SiGe (Ge content 46.875%)/Si interface grown on Si(110) by HSE06 with spin–orbit coupling -> conduction band offset of Si with respect to Si$_{0.53125}$Ge$_{0.46875}$ -0.106 eV, valence band offset of Si$_{0.53125}$Ge$_{0.46875}$ with respect to Si 0.508 eV, computed energy gap of Si$_{0.53125}$Ge$_{0.46875}$ 0.720 eV, computed energy gap of Si 1.123 eV
P6322 CaTa4O11(11-20) on P-4m2 Ga2AsP(100) [zincblende (110)] by r²SCAN+rVV10 with HSE06 band edges -> valence band offset of CaTa$_{4}$O$_{11}$ with respect to Ga$_{2}$AsP -3.49 eV, conduction band offset of CaTa$_{4}$O$_{11}$ with respect to Ga$_{2}$AsP -0.30 eV
Hf$_{3}$Si$_{2}$ contact to Si(100), with interfacial Al by r²SCAN with HSE06 band edges (remark: this method failed its lab check) -> Schottky barrier height for electrons 0.27 eV, Schottky barrier height for holes 0.85 eV
WB2 on SiGe(110) by r²SCAN with HSE06 band edges (remark: this method failed its lab check) -> Schottky barrier height for electrons 0.63 eV, Schottky barrier height for holes 0.41 eV
Ag(111) on ZrO2(110) (polar orthorhombic hafnia structure) by r²SCAN+rVV10 (remark: this method failed a lab check: a work of adhesion's change between two substrates) -> work of separation 0.98 J/m², work of adhesion (limited to the metal's work of cohesion) 0.98 J/m², angle of contact 102 degrees [measured: Ag on ZrO2: work of adhesion 0.43 J/m² (liquid metal)]
Si$_{0.9}$Sc$_{0.1}$O$_{1.95}$ on 4H-SiC by dielectric-dependent PBE0 (remark: a learned potential made the glass) -> computed band gap of the dielectric 9.127 eV
Ag(100) (Fm-3m)/PbTiO$_{3}$(100) (P4mm) by r²SCAN+rVV10 -> shortest interatomic distance across the interface 2.42 Å, dipole potential step across the interface 0.64 eV
Cu$_{3}$Au(111) (Pm-3m)/WSe$_{2}$(0001) (P6$_{3}$/mmc) by r²SCAN+rVV10 -> shortest interatomic distance across the interface 2.64 Å, dipole potential step across the interface 0.95 eV
Pd contact to AlGaAs$_{2}$(110) by r2SCAN -> specific interfacial energy -2.10 J/m²
Nb$_{5}$Se$_{4}$(110) (I4/m)/Sr$_{3}$SnO(110) (Pm-3m) by r²SCAN+rVV10 -> work of separation 1.05 J/m², shortest interatomic distance across the interface 2.88 Å, Φ(Nb$_{5}$Se$_{4}$) − Φ(Sr$_{3}$SnO) 1.85 eV
RhPb2 on ZnO(10-10) by r2SCAN -> specific interfacial energy 0.85 J/m²
amorphous B1O0.91N0.39 on Si by r²SCAN with hybrid band edges (remark: a learned potential made the glass; this method failed its lab check) -> conduction-band offset ΔE$_{c}$ (B$_{1}$O$_{0.91}$N$_{0.39}$ minus Si) 3.81 eV, valence-band offset ΔE$_{v}$ (barrier for holes from Si into B$_{1}$O$_{0.91}$N$_{0.39}$) 3.181 eV
TaTe$_{2}$(20-1) (C2/m)/LaInO$_{3}$(110) (Pnma) by r²SCAN+rVV10 (remark: this method failed a lab check: work of separation) -> work of separation 0.44 J/m²
Y$_{3}$Si$_{5}$(0001)/Si(111) interface with S substituted for Si, 1.3 × 10¹⁴ atoms per square centimeter by HSE06 (remark: a lone dopant may differ; an idealized interface; the same calculation in r2SCAN failed its lab check) -> solute segregation energy ΔE$_{seg}$ referenced to a bulk-like site in Si -2.78 eV, impurity segregation energy (interface minus bulk Y$_{3}$Si$_{5}$) 0.06 eV, solute partitioning energy from silicon into Y$_{3}$Si$_{5}$ -2.85 eV, electron Schottky barrier height shift, doped minus undoped -0.03 eV
ScTaO$_{4}$(010) (P2/c)/ZrGeO$_{4}$(001) (I4$_{1}$/a) by r²SCAN+rVV10 -> work of separation 2.50 J/m², shortest interatomic distance across the interface 2.14 Å, dipole potential step across the interface -0.56 eV
I-42d CuAlTe2(110) on I-42d CuInSe2(110) by r²SCAN+rVV10 (remark: this method missed its lab check) -> conduction band offset of CuAlTe$_{2}$ with respect to CuInSe$_{2}$ 1.75 eV
BiInO$_{3}$(110) (Pna2$_{1}$) with a Ni$_{3}$S$_{2}$(10-11) (R32) overlayer by r²SCAN+rVV10 with HSE06 band edges (remark: this method failed a lab check: a barrier's change between two metals on one substrate) -> Schottky barrier height for holes 2.29 eV
F-43m CdSe(110) on Pnma LaInO3(001) by r²SCAN+rVV10 -> work of separation 1.17 J/m², shortest interatomic distance across the interface 2.27 Å, dipole potential step across the interface 0.72 eV
SrSn$_{0.25}$Ti$_{0.75}$O$_{3}$/PbTiO$_{3}$ interface grown on PbTiO$_{3}$(001) by a dielectric-dependent hybrid with spin–orbit coupling (remark: this method failed a lab check: barrier for electrons) -> conduction band offset of PbTiO$_{3}$ with respect to SrSn$_{0.25}$Ti$_{0.75}$O$_{3}$ -0.213 eV
P21/c La2Si2O7(011) on F-43m SiGe(110) by r²SCAN+rVV10 with HSE06 band edges -> valence band offset of La$_{2}$Si$_{2}$O$_{7}$ with respect to SiGe -2.38 eV, conduction band offset of La$_{2}$Si$_{2}$O$_{7}$ with respect to SiGe 3.56 eV
Sb(0001)/BP(110) stack by r²SCAN+rVV10 with HSE06 band edges -> Schottky barrier height for electrons 0.98 eV
Cu(001)/Al-terminated V$_{2}$AlC(0001) stack by r²SCAN+rVV10 -> work of separation 3.70 J/m², work of adhesion (limited to the metal's work of cohesion) 3.70 J/m², angle of contact 34 degrees, interlayer distance at the interface 1.98 Å
Y$_{4}$C$_{5}$(010) (Pbam)/Hf$_{3}$Te$_{2}$(001) (I4/mmm) by r²SCAN+rVV10 -> work of separation 0.89 J/m², shortest interatomic distance across the interface 3.06 Å, Φ(Y$_{4}$C$_{5}$) − Φ(Hf$_{3}$Te$_{2}$) -1.56 eV
SiGe (Ge content 25%)/Ge interface grown on Si$_{0.75}$Ge$_{0.25}$(001) by HSE06 with spin–orbit coupling -> conduction band offset of Ge with respect to Si$_{0.75}$Ge$_{0.25}$ 0.348 eV, valence band offset of Si$_{0.75}$Ge$_{0.25}$ with respect to Ge -0.784 eV, computed energy gap of Si$_{0.75}$Ge$_{0.25}$ 1.020 eV, computed energy gap of Ge 0.583 eV